HISS run on Sc2Se3 [P21/m] finished: calculated min. direct gap = 2.267 eV; vs experiment: Sc2Se3 (Fddd): band gap 2.13 eV
DFT-PBEsol run on Hf15Te10Br2 [Cm, monoclinic], pair arrangement: intermediate finished: near-Fermi-level density of states (DOS, window half-width ≈ 0.4 eV) = 0.506 states/eV per atom
SOGGA11 run on Sn2Ru [I4/mcm, tetragonal], Bi_Ru defect, 1/8 substitution (remark: doubtful: it includes the strain energy of another functional's geometry) finished: ΔE_sub = 1.9 eV
PET-OMAD-S (machine-learned potential) run on Hg2Mg2Zn2SSe5 [Cm] finished: formation energy = -0.7 eV per atom
HSEsol run on ordered YSc0.5In0.5N2(110) surface [Pmm2, orthorhombic], slab thickness = 8.4 Å finished: calculated energy band gap = 1.0 eV
DFT-r2SCAN run on Hf4GeC2Bi [P-6m2, hexagonal] finished: near-Fermi-level density of states (DOS, window half-width ≈ 0.4 eV) = 0.397 states/eV per atom
DFT-r2SCAN run on ordered Zr0.75Ti0.25N [Cmmm, orthorhombic], neutral V_Zr defect (site 1 of 2), 32 atoms/cell finished: near-Fermi-level density of states (DOS, window half-width ≈ 0.4 eV) = 0.326 states/eV per atom
PBEsol+DMFT run on AuTi4N3 [P63/mmc, hexagonal] finished: largest screened d-shell local moment in the paramagnetic phase = 0.079 Bohr magnetons, largest instantaneous d-shell magnetic moment = 1.527 Bohr magnetons